Simulation summary

1. orthorhombic Fe₂AsSb in Amm2, #38: LAK near-Fermi-level density of states (DOS, window half-width ≈ 0.4 eV) 0.645 states/eV per atom, spin polarization around the Fermi energy -38.13 %, maximum site-projected spin moment 2.334 μB
2. cubic Tl₂TeCl₆ in Fm3̄m, #225: HSE06@PBE calculated direct band gap 3.334 eV
3. rhombohedral Cr₄SrO₈ in R3̄m, #166: PBE+U V/N 14 Å³/atom
4. rhombohedral AlBiO₃ in R3m, #160, at 2.5 GPa: PBEsol volumetric strain -1.795 %
5. trigonal PdCo₂ in P3̄m1, #164, -0.75% uniaxial strain along [0001]: PET-OMat-S (machine-learned potential) V/N 13 Å³/atom
6. orthorhombic NbTa₃O₁₀ in Amm2, #38, -2.4% biaxial strain in the (001) plane: PBE (remark: doubtful) hole eff. mass (directional harmonic avg.) 2.638 m_e
7. monoclinic Pb₃Fe₂O₈ in C2, #5: r2SCAN maximum site-projected spin moment 3.800 μB
8. monoclinic AlInCu₂O₄ in C2/m, #12: PBEsol heat of formation -1.6 eV atom⁻¹
9. Na2BiSbO6 in R3, +1% biaxial strain in the (0001) plane: SCAN (remark: doubtful) hole eff. mass (directional harmonic avg.) 5.553 m_e
10. Sn₂GeS₆, two-dimensional crystal: PBE calculated direct band gap 1.515 eV
11. hexagonal SnCu₃ in P6̄m2, #187: LDA density 8.830 g/cm^3, average nearest-neighbor distance 2.497 Å, cell length a 2.969 Å, c-axis lattice parameter 7.622 Å, average Cu-site bond length (12 nearest neighbors) 2.744 Å; vs experimental value: SnCu3 (orthorhombic Cu3Ti type, Pmmn): density 8.9 g/cm³
12. Zr3VO8 in Pm-3m: PBEsol V/N 10 Å³/atom
13. trigonal Zn₇CdS₈ in P3m1, #156, +1.8% shear strain between [0001] and [1-100]: PBE lowest Γ-point phonon frequency excluding acoustic modes (imaginary reported as negative) 29.19 1/cm, average high-frequency dielectric constant 5.997, long-wavelength index of refraction (isotropic average) 2.449
14. VHfS₄, two-dimensional crystal: LDA near-Fermi-level density of states (DOS, window half-width ≈ 0.2 eV) 0.576 states/eV per atom, spin polarization around the Fermi energy 34.02 %, maximum site-projected spin moment 0.636 μB
15. Ba2HfZrO6 in P4/mmm, -1.5% uniaxial strain along [110]: PBEsol total (electronic + ionic) dielectric constant 53
16. NiReS4 in P2/m: PET-OMat-S (machine-learned potential) (remark: doubtful: it relaxed to a cell whose proportions differ from the given one's by over 8%) heat of formation -0.2 eV atom⁻¹